First-principles data

According to RPBE//r²SCAN+rVV10, a neutral Si atom on P's site in InP(001)-2×2:H (one H atom per surface dimer, 1.39 nm² supercell) (remark: r2SCAN+rVV10 missed its lab check) has a segregation energy from the ninth atomic layer to the top atomic layer (a covered site) (negative if favourable) of -0.96 eV, a segregation energy from the ninth atomic layer to the top atomic layer (a threefold site next to one anion) (negative if favourable) of -0.39 eV, a segregation energy from the ninth atomic layer to the third atomic layer (negative if favourable) of -0.60 eV, a segregation energy from the ninth atomic layer to the fifth atomic layer (negative if favourable) of -0.10 eV and a segregation energy from the ninth atomic layer to the seventh atomic layer (negative if favourable) of -0.09 eV.